[mBEEF] ScPtSn [No. 216]: formation energy = -1.18 eV per atom